We ran B2GP-PLYP-D3(BJ)//ωB97X-D3(BJ) on the gas-phase ion-pair formation e⁻ + ZrClI → ZrCl⁺ + I⁻ + e⁻ (remark: not checked against measurements) and found that its thermochemical threshold energy at 0 K is 7.63 eV.
We ran r²SCAN-D4//ωB97X-D3(BJ) on the gas-phase ion-pair formation e⁻ + Ga(OH2) → Ga⁻ + H2O⁺ + e⁻ (remark: not checked against measurements; an atom's spin-orbit lowering may be too small) and found that its thermochemical threshold energy at 0 K is 12.18 eV.
We ran r²SCAN-D4//ωB97X-D3(BJ) on the gas-phase ion-pair formation e⁻ + IrCl(OH) → Ir(OH)⁺ + Cl⁻ + e⁻ (remark: not checked against measurements) and found that its thermochemical threshold energy at 0 K is 9.35 eV.
When the gas-phase dissociative ionization e⁻ + BBr3(NCMe) → BBr3 + MeCN⁺ + 2 e⁻ (NCMe: acetonitrile) is calculated with CCSD(T)//ωB97X-D3(BJ) (remark: not checked against measurements), the thermochemical threshold energy at 0 K is 12.59 eV.